{"formula": "Sn3S4Se2", "sg": "P3m1", "xc": "rVV10", "shear modulus (VRH average) [GPa]": 19.28, "Young's modulus (Voigt–Reuss–Hill average) [GPa]": 49.04, "stiffness matrix element C11 [GPa]": 106.2, "stiffness matrix element C12 [GPa]": 31.59, "stiffness matrix element C13 [GPa]": 17.91}
{"formula": "HgIn2Se2Te2", "sg": "C2", "xc": "PET-OMat-S (machine-learned potential)", "shear modulus (VRH average) [GPa]": 12.61, "Young's modulus (Voigt–Reuss–Hill average) [GPa]": 31.97, "Poisson's ratio (Voigt–Reuss–Hill average)": 0.268, "polycrystalline longitudinal sound velocity [km s⁻¹]": 2.604, "polycrystalline transverse sound velocity [km s⁻¹]": 1.465, "θD from the mean sound velocity [K]": 149.7}
{"formula": "CdZn5STe3Se2", "sg": "Cm", "xc": "PET-OMAD-S (machine-learned potential)", "shear modulus (VRH average) [GPa]": 23.26, "Young's modulus (Voigt–Reuss–Hill average) [GPa]": 60.96, "maximum zone-centre vibrational frequency of the computational cell [1/cm]": 300.0, "alloy formation enthalpy from the Cm parent compounds CdZn5SSe5 and CdZn5STe5 [meV per atom]": 13.28, "Poisson's ratio (Voigt–Reuss–Hill average)": 0.310, "polycrystalline longitudinal sound velocity [km s⁻¹]": 3.914}
{"formula": "BaEu4Sc", "sg": "P4/mmm", "xc": "PET-OMat-S (machine-learned potential)", "shear modulus (VRH average) [GPa]": 9.02, "Young's modulus (Voigt–Reuss–Hill average) [GPa]": 22.14, "stiffness matrix element C11 [GPa]": 25.24, "stiffness matrix element C12 [GPa]": 4.66, "stiffness matrix element C13 [GPa]": 11.06, "stiffness matrix element C33 [GPa]": 17.95}
{"formula": "CsTlTe", "sg": "P3m1", "xc": "SevenNet-0 (machine-learned potential)", "remark": "doubtful: it relaxed to a cell whose proportions differ from the given one's by over 8%", "shear modulus (VRH average) [GPa]": 3.39, "Young's modulus (Voigt–Reuss–Hill average) [GPa]": 9.35, "stiffness matrix element C11 [GPa]": 15.25, "stiffness matrix element C12 [GPa]": 9.69, "stiffness matrix element C13 [GPa]": 12.38, "stiffness matrix element C33 [GPa]": 19.59}
{"formula": "ZrSiC2", "sg": "P3m1", "xc": "PBEsol", "shear modulus (VRH average) [GPa]": 52.85, "Young's modulus (Voigt–Reuss–Hill average) [GPa]": 143.2, "stiffness matrix element C11 [GPa]": 272.1, "stiffness matrix element C12 [GPa]": 93.40, "stiffness matrix element C13 [GPa]": 132.3}
{"formula": "Cs3TeO4Cl", "sg": "P-43m", "xc": "MACE-MPA-0 (machine-learned potential)", "shear modulus (VRH average) [GPa]": 6.45, "Young's modulus (Voigt–Reuss–Hill average) [GPa]": 16.50, "stiffness matrix element C11 [GPa]": 25.74, "stiffness matrix element C12 [GPa]": 5.78, "stiffness matrix element C44 [GPa]": 4.78, "Poisson's ratio (Voigt–Reuss–Hill average)": 0.279}
{"formula": "YInN2", "sg": "I41/amd", "xc": "PET-OMAD-S+D3(BJ) (machine-learned potential)", "shear modulus (VRH average) [GPa]": 99.70, "Young's modulus (Voigt–Reuss–Hill average) [GPa]": 250.1, "stiffness matrix element C11 [GPa]": 291.6, "stiffness matrix element C12 [GPa]": 78.46, "stiffness matrix element C13 [GPa]": 116.0, "stiffness matrix element C33 [GPa]": 334.9}
{"formula": "Cd4Zn2SeS3Te2", "sg": "C2", "xc": "Stillinger-Weber (force field)", "shear modulus (VRH average) [GPa]": 30.95, "Young's modulus (Voigt–Reuss–Hill average) [GPa]": 79.53, "maximum zone-centre vibrational frequency of the computational cell [1/cm]": 417.6, "alloy formation enthalpy from the Imm2 parent compounds Cd2ZnS2Te and Cd2ZnSe2Te [meV per atom]": -0.633, "Poisson's ratio (Voigt–Reuss–Hill average)": 0.285, "polycrystalline longitudinal sound velocity [km s⁻¹]": 4.402}
{"formula": "TiLiB", "sg": "Cmcm", "xc": "PET-OMAD-S (machine-learned potential)", "shear modulus (VRH average) [GPa]": 48.08, "Young's modulus (Voigt–Reuss–Hill average) [GPa]": 114.2, "Poisson's ratio (Voigt–Reuss–Hill average)": 0.188, "polycrystalline longitudinal sound velocity [km s⁻¹]": 6.593, "polycrystalline transverse sound velocity [km s⁻¹]": 4.086, "θD from the mean sound velocity [K]": 576.2}
{"formula": "Mg3Zn3S4Te2", "sg": "P3m1", "xc": "MACE-MPA-0 (machine-learned potential)", "shear modulus (VRH average) [GPa]": 11.98, "Young's modulus (Voigt–Reuss–Hill average) [GPa]": 32.90, "stiffness matrix element C11 [GPa]": 61.93, "stiffness matrix element C12 [GPa]": 32.06, "stiffness matrix element C13 [GPa]": 29.12, "stiffness matrix element C33 [GPa]": 90.03}
{"formula": "IrAsTe", "sg": "Pmn21", "xc": "optB86b-vdW", "shear modulus (VRH average) [GPa]": 76.58, "Young's modulus (Voigt–Reuss–Hill average) [GPa]": 193.5, "Poisson's ratio (Voigt–Reuss–Hill average)": 0.264, "polycrystalline longitudinal sound velocity [km s⁻¹]": 4.778, "polycrystalline transverse sound velocity [km s⁻¹]": 2.707, "θD from the mean sound velocity [K]": 325.3}
{"formula": "Sc2ZrZn3", "sg": "P4/mmm", "xc": "MACE-MPA-0 (machine-learned potential)", "shear modulus (VRH average) [GPa]": 43.85, "Young's modulus (Voigt–Reuss–Hill average) [GPa]": 109.6, "stiffness matrix element C11 [GPa]": 101.0, "stiffness matrix element C12 [GPa]": 55.21, "stiffness matrix element C13 [GPa]": 60.13, "stiffness matrix element C33 [GPa]": 106.5}
{"formula": "Sc6BiAs2Se3", "sg": "C2/m", "xc": "PET-OMat-S (machine-learned potential)", "shear modulus (VRH average) [GPa]": 43.25, "Young's modulus (Voigt–Reuss–Hill average) [GPa]": 109.1, "Poisson's ratio (Voigt–Reuss–Hill average)": 0.261, "polycrystalline longitudinal sound velocity [km s⁻¹]": 4.926, "polycrystalline transverse sound velocity [km s⁻¹]": 2.802, "θD from the mean sound velocity [K]": 332.3}
{"formula": "SrYAu2Zn2", "sg": "P-3m1", "xc": "PET-OMat-S (machine-learned potential)", "shear modulus (VRH average) [GPa]": 17.29, "Young's modulus (Voigt–Reuss–Hill average) [GPa]": 47.11, "stiffness matrix element C11 [GPa]": 98.48, "stiffness matrix element C12 [GPa]": 64.51, "stiffness matrix element C13 [GPa]": 40.36, "stiffness matrix element C33 [GPa]": 59.07}
{"formula": "PbSn3Se3S", "sg": "Amm2", "xc": "SOGGA11", "shear modulus (VRH average) [GPa]": 30.82, "Young's modulus (Voigt–Reuss–Hill average) [GPa]": 79.70, "maximum zone-centre vibrational frequency of the computational cell [1/cm]": 192.5, "Poisson's ratio (Voigt–Reuss–Hill average)": 0.293, "polycrystalline longitudinal sound velocity [km s⁻¹]": 3.955, "polycrystalline transverse sound velocity [km s⁻¹]": 2.140}
{"formula": "BaMgBiF", "sg": "P4/nmm", "xc": "PET-MAD-S 1.6 (machine-learned potential)", "shear modulus (VRH average) [GPa]": 21.74, "Young's modulus (Voigt–Reuss–Hill average) [GPa]": 54.59, "stiffness matrix element C11 [GPa]": 78.88, "stiffness matrix element C12 [GPa]": 13.17, "stiffness matrix element C13 [GPa]": 27.13, "stiffness matrix element C33 [GPa]": 46.62}
{"formula": "BiTeF", "sg": "P63mc", "xc": "SevenNet-l3i5+D3(BJ) (machine-learned potential)", "shear modulus (VRH average) [GPa]": 8.10, "Young's modulus (Voigt–Reuss–Hill average) [GPa]": 22.64, "stiffness matrix element C11 [GPa]": 63.11, "stiffness matrix element C12 [GPa]": 37.05, "stiffness matrix element C13 [GPa]": 23.30, "stiffness matrix element C33 [GPa]": 46.20}
{"formula": "MgCd6O7", "sg": "Imm2", "xc": "PBEsol", "shear modulus (VRH average) [GPa]": 19.00, "Young's modulus (Voigt–Reuss–Hill average) [GPa]": 53.78, "maximum zone-centre vibrational frequency of the computational cell [1/cm]": 521.5, "Poisson's ratio (Voigt–Reuss–Hill average)": 0.415, "polycrystalline longitudinal sound velocity [km s⁻¹]": 4.585, "polycrystalline transverse sound velocity [km s⁻¹]": 1.746}
{"formula": "Zn3NCl2I", "sg": "Pm", "xc": "PBEsol", "shear modulus (VRH average) [GPa]": 14.22, "Young's modulus (Voigt–Reuss–Hill average) [GPa]": 36.23, "Poisson's ratio (Voigt–Reuss–Hill average)": 0.274, "polycrystalline longitudinal sound velocity [km s⁻¹]": 3.170, "polycrystalline transverse sound velocity [km s⁻¹]": 1.769}
{"formula": "ordered In0.8Al0.2Sb", "sg": "R3m", "xc": "PET-OMAD-S (machine-learned potential)", "shear modulus (VRH average) [GPa]": 21.60, "Young's modulus (Voigt–Reuss–Hill average) [GPa]": 55.34, "stiffness matrix element C11 [GPa]": 72.74, "stiffness matrix element C12 [GPa]": 25.07, "stiffness matrix element C13 [GPa]": 24.73, "stiffness matrix element C33 [GPa]": 85.65}
{"formula": "LaZr5Al4", "sg": "P4/mmm", "xc": "PET-OMat-S (machine-learned potential)", "shear modulus (VRH average) [GPa]": 38.02, "Young's modulus (Voigt–Reuss–Hill average) [GPa]": 98.61, "stiffness matrix element C11 [GPa]": 122.7, "stiffness matrix element C12 [GPa]": 62.04, "stiffness matrix element C13 [GPa]": 60.02, "stiffness matrix element C33 [GPa]": 118.7}
{"formula": "Cs3LaLu2S6", "sg": "Cm", "xc": "PBEsol", "shear modulus (VRH average) [GPa]": 23.41, "Young's modulus (Voigt–Reuss–Hill average) [GPa]": 59.56, "Poisson's ratio (Voigt–Reuss–Hill average)": 0.272, "polycrystalline longitudinal sound velocity [km s⁻¹]": 3.766, "polycrystalline transverse sound velocity [km s⁻¹]": 2.107}
{"formula": "Ga2B2As3Sb", "sg": "R3m", "xc": "r2SCAN", "shear modulus (VRH average) [GPa]": 64.25, "Young's modulus (Voigt–Reuss–Hill average) [GPa]": 155.2, "stiffness matrix element C11 [GPa]": 175.9, "stiffness matrix element C12 [GPa]": 43.03, "stiffness matrix element C13 [GPa]": 36.48}
{"formula": "SrPdTe", "sg": "I41md", "xc": "PBEsol", "shear modulus (VRH average) [GPa]": 23.09, "Young's modulus (Voigt–Reuss–Hill average) [GPa]": 61.77, "stiffness matrix element C11 [GPa]": 93.28, "stiffness matrix element C12 [GPa]": 36.11, "stiffness matrix element C13 [GPa]": 48.92, "stiffness matrix element C33 [GPa]": 129.2}
{"formula": "GaAl3N3Sb", "sg": "Amm2", "xc": "PET-OMat-S (machine-learned potential)", "shear modulus (VRH average) [GPa]": 60.48, "Young's modulus (Voigt–Reuss–Hill average) [GPa]": 151.3, "Poisson's ratio (Voigt–Reuss–Hill average)": 0.251, "polycrystalline longitudinal sound velocity [km s⁻¹]": 6.337, "polycrystalline transverse sound velocity [km s⁻¹]": 3.656, "θD from the mean sound velocity [K]": 496.4}
{"formula": "BiSbV2O8", "sg": "P2", "xc": "PBEsol", "shear modulus (VRH average) [GPa]": 17.49, "Young's modulus (Voigt–Reuss–Hill average) [GPa]": 39.14, "maximum zone-centre vibrational frequency of the computational cell [1/cm]": 881.9, "alloy formation enthalpy from the C2 parent compounds BiVO4 and SbVO4 [meV per atom]": 5.412, "polycrystalline longitudinal sound velocity [km s⁻¹]": 2.858, "polycrystalline transverse sound velocity [km s⁻¹]": 1.880}
{"formula": "PdAl2", "sg": "P-62m", "xc": "PET-OMAD-S (machine-learned potential)", "shear modulus (VRH average) [GPa]": 57.16, "Young's modulus (Voigt–Reuss–Hill average) [GPa]": 149.2, "energy relative to the Fm-3m phase [meV per atom]": -39.10, "Poisson's ratio (Voigt–Reuss–Hill average)": 0.305, "polycrystalline longitudinal sound velocity [km s⁻¹]": 5.845, "polycrystalline transverse sound velocity [km s⁻¹]": 3.098}
{"formula": "RhClBr2", "sg": "C2/m", "xc": "rVV10", "shear modulus (VRH average) [GPa]": 12.06, "Young's modulus (Voigt–Reuss–Hill average) [GPa]": 31.32, "maximum zone-centre vibrational frequency of the computational cell [1/cm]": 281.1, "Poisson's ratio (Voigt–Reuss–Hill average)": 0.298}
{"formula": "Sr2ZnSe2F2", "sg": "P-4m2", "xc": "WC", "shear modulus (VRH average) [GPa]": 32.71, "Young's modulus (Voigt–Reuss–Hill average) [GPa]": 82.77, "stiffness matrix element C11 [GPa]": 119.0, "stiffness matrix element C12 [GPa]": 25.64, "stiffness matrix element C13 [GPa]": 42.18}
{"formula": "GeNi3Si2", "sg": "P4mm", "xc": "MACE-MPA-0 (machine-learned potential)", "shear modulus (VRH average) [GPa]": 22.64, "Young's modulus (Voigt–Reuss–Hill average) [GPa]": 64.27, "stiffness matrix element C11 [GPa]": 185.6, "stiffness matrix element C12 [GPa]": 69.69, "stiffness matrix element C13 [GPa]": 119.6, "stiffness matrix element C33 [GPa]": 255.5}
{"formula": "Cs2SrSn2SeS3", "sg": "Cm", "xc": "PBEsol", "shear modulus (VRH average) [GPa]": 8.77, "Young's modulus (Voigt–Reuss–Hill average) [GPa]": 23.33, "maximum zone-centre vibrational frequency of the computational cell [1/cm]": 285.2, "alloy formation enthalpy from the C2/m parent compounds Cs2SrSn2Se4 and Cs2SrSn2S4 [meV per atom]": 0.867, "Poisson's ratio (Voigt–Reuss–Hill average)": 0.331, "polycrystalline longitudinal sound velocity [km s⁻¹]": 2.791}